Computed values

When a free pair of neutral neon and iridium atoms (lowest electronic state obtained, classical binary collision, repulsive part of the potential only, energy in the centre-of-mass frame) is calculated with scalar-relativistic PBE0 (remark: not checked against measurements), the transport cross section at 100 eV is 3.37 Å², the transport cross section at 300 eV is 2.04 Å², the transport cross section at 1000 eV is 1.07 Å² and the transport cross section at 3000 eV is 0.532 Å².
When a free pair of neutral gallium and mercury atoms (lowest electronic state obtained, classical binary collision, repulsive part of the potential only, energy in the centre-of-mass frame) is calculated with scalar-relativistic Hartree-Fock (remark: not checked against measurements), the transport cross section at 100 eV is 4.84 Å², the transport cross section at 300 eV is 3.13 Å², the transport cross section at 1000 eV is 1.75 Å² and the transport cross section at 3000 eV is 0.972 Å².
When a free pair of neutral beryllium and rhenium atoms (lowest electronic state obtained, classical binary collision, repulsive part of the potential only, energy in the centre-of-mass frame) is calculated with scalar-relativistic ωB97M-V (remark: not checked against measurements), the transport cross section at 100 eV is 2.36 Å², the transport cross section at 300 eV is 1.33 Å², the transport cross section at 1000 eV is 0.626 Å² and the transport cross section at 3000 eV is 0.277 Å².
We ran scalar-relativistic LDA on a free pair of neutral argon and yttrium atoms (lowest electronic state obtained, classical binary collision, repulsive part of the potential only, energy in the centre-of-mass frame) (remark: not checked against measurements) and found that its transport cross section at 100 eV is 4.31 Å², its transport cross section at 300 eV is 2.51 Å², its transport cross section at 1000 eV is 1.22 Å² and its transport cross section at 3000 eV is 0.583 Å².
We ran scalar-relativistic MP2 on a free pair of neutral yttrium and antimony atoms (lowest electronic state obtained, classical binary collision, repulsive part of the potential only, energy in the centre-of-mass frame) (remark: not checked against measurements; less sure, as one determinant describes the pair poorly) and found that its transport cross section at 100 eV is 5.54 Å², its transport cross section at 300 eV is 3.40 Å², its transport cross section at 1000 eV is 1.87 Å² and its transport cross section at 3000 eV is 0.994 Å².
When a free pair of neutral chlorine and arsenic atoms (lowest electronic state obtained, classical binary collision, repulsive part of the potential only, energy in the centre-of-mass frame) is calculated with scalar-relativistic r2SCAN (remark: not checked against measurements), the transport cross section at 100 eV is 3.67 Å², the transport cross section at 300 eV is 2.12 Å², the transport cross section at 1000 eV is 1.06 Å² and the transport cross section at 3000 eV is 0.507 Å².
We ran scalar-relativistic CCSD(T) on a free pair of neutral lithium and niobium atoms (lowest electronic state obtained, classical binary collision, repulsive part of the potential only, energy in the centre-of-mass frame) (remark: not checked against measurements) and found that its transport cross section at 100 eV is 1.98 Å², its transport cross section at 300 eV is 1.02 Å², its transport cross section at 1000 eV is 0.438 Å² and its transport cross section at 3000 eV is 0.163 Å².
We ran scalar-relativistic MP2 on a free pair of neutral manganese and thallium atoms (lowest electronic state obtained, classical binary collision, repulsive part of the potential only, energy in the centre-of-mass frame) (remark: not checked against measurements) and found that its transport cross section at 100 eV is 4.82 Å² and its transport cross section at 300 eV is 2.96 Å².
We ran scalar-relativistic LDA on a free pair of neutral tellurium and barium atoms (lowest electronic state obtained, classical binary collision, repulsive part of the potential only, energy in the centre-of-mass frame) (remark: not checked against measurements) and found that its transport cross section at 100 eV is 6.43 Å², its transport cross section at 300 eV is 3.95 Å², its transport cross section at 1000 eV is 2.16 Å² and its transport cross section at 3000 eV is 1.14 Å².
When a free pair of neutral indium and antimony atoms (lowest electronic state obtained, classical binary collision, repulsive part of the potential only, energy in the centre-of-mass frame) is calculated with scalar-relativistic MP2 (remark: not checked against measurements; less sure, as one determinant describes the pair poorly), the transport cross section at 300 eV is 3.59 Å².
When a free pair of neutral chromium and ruthenium atoms (lowest electronic state obtained, classical binary collision, repulsive part of the potential only, energy in the centre-of-mass frame) is calculated with scalar-relativistic LDA (remark: not checked against measurements), the transport cross section at 100 eV is 3.52 Å², the transport cross section at 300 eV is 2.33 Å², the transport cross section at 1000 eV is 1.35 Å² and the transport cross section at 3000 eV is 0.706 Å².
When a free pair of neutral chlorine and niobium atoms (lowest electronic state obtained, classical binary collision, repulsive part of the potential only, energy in the centre-of-mass frame) is calculated with scalar-relativistic CCSD(T) (remark: not checked against measurements; less sure, as one determinant describes the pair poorly), the transport cross section at 100 eV is 4.00 Å², the transport cross section at 300 eV is 2.43 Å², the transport cross section at 1000 eV is 1.21 Å² and the transport cross section at 3000 eV is 0.581 Å².
We ran scalar-relativistic Hartree-Fock on an isolated pair of neutral Al and Sr atoms (lowest electronic state found, classical scattering by the repulsive part of the potential, by centre-of-mass energy) (remark: not checked against measurements) and found that its transport cross section at 100 eV is 4.05 Å², its transport cross section at 300 eV is 2.17 Å², its transport cross section at 1000 eV is 1.03 Å² and its transport cross section at 3000 eV is 0.475 Å².
When an isolated pair of neutral Mg and Cr atoms (lowest electronic state found, classical scattering by the repulsive part of the potential, by centre-of-mass energy) is calculated with scalar-relativistic r2SCAN (remark: not checked against measurements), the transport cross section at 100 eV is 3.02 Å², the transport cross section at 300 eV is 1.64 Å², the transport cross section at 1000 eV is 0.736 Å² and the transport cross section at 3000 eV is 0.334 Å².
We ran scalar-relativistic CCSD(T) on an isolated pair of neutral Mg and Zr atoms (lowest electronic state found, classical scattering by the repulsive part of the potential, by centre-of-mass energy) (remark: not checked against measurements; less sure, as one determinant describes the pair poorly) and found that its transport cross section at 100 eV is 3.74 Å², its transport cross section at 300 eV is 2.04 Å², its transport cross section at 1000 eV is 0.992 Å² and its transport cross section at 3000 eV is 0.462 Å².
When an isolated pair of neutral H and Mg atoms (lowest electronic state found, classical scattering by the repulsive part of the potential, by centre-of-mass energy) is calculated with scalar-relativistic MP2 (remark: not checked against measurements), the transport cross section at 100 eV is 0.563 Å², the transport cross section at 300 eV is 0.205 Å² and the transport cross section at 1000 eV is 0.0579 Å².